B3LYP-D4/C-PCM gives the fourth transition state in the aqueous cleavage of the Si-N bond of Si(NH2)2F-NHSiH3 (a cluster model of silicon nitride) by water (helped by NH3) (3 further explicit waters, etchant at 1 mol/L, associative path; at this point: H transfer) a Si(central)–N(leaving) bond length of 1.844 Å and an imaginary frequency (absolute value) of 885 cm-1.